First-principles data

Task: estimate the LDA result for TaWTe4 (P-6m2) (+2.25% shear strain between [1-100] and [0001]).
Answer: density of states within about 0.2 eV of the Fermi level 0.532 states/eV per atom